First-principles data

Q: What does r2SCAN meta-GGA give for HfZr2Ta2O11 (space group Pnma)?
A: The total magnetic moment per atom is 0.00 μB/atom.

Q: What does r2SCAN meta-GGA give for SSe₂Y₃ (space group No. 71)?
A: The E_f is -2.09 eV per atom.

Q: What does r2SCAN meta-GGA give for the B₈NaY (110) surface (space group No. 65)?
A: The E_surf is 2.17 J m-2.

Task: estimate the HSE06 hybrid DFT result for HfO2 (space group Pmn21).
Answer: computed bandgap energy 5.47 eV
Experimentally, HfO2 (monoclinic, P21/c) has a band gap of 6.0 eV (approximate).

Q: What does HSE06 hybrid DFT give for ordered Ga₀.₂Al₀.₈P (space group No. 160)?
A: The computed bandgap energy is 2.58 eV.

Q: What does r2SCAN+rVV10 give for ScZrN2 (space group P63/mmc)?
A: The E_f is -2.12 eV per atom.

Task: estimate the r2SCAN meta-GGA result for BaMgO₆Pt₂ (space group No. 62).
Answer: B0 134 GPa

Task: estimate the r2SCAN meta-GGA result for K5Fe8Te10 (space group I4/m).
Answer: shear modulus 15 GPa and modulus of elasticity 37 GPa

Q: What does r2SCAN meta-GGA give for B₂CPmPt₂ (space group No. 123)?
A: The shear modulus is 94 GPa and the modulus of elasticity is 246 GPa.

Task: estimate the r2SCAN+rVV10 result for the GeInS₃ (0001) surface (space group No. 162).
Answer: E_surf 0.13 J m-2

Task: estimate the HSE06 hybrid DFT result for CaMg4SnBi2 (space group Amm2).
Answer: total magnetic moment per atom 0.00 μB/atom

Task: estimate the r2SCAN meta-GGA result for the wurtzite-stannite Cu₂MgSe₄Si (110) surface.
Answer: E_surf 0.29 J m-2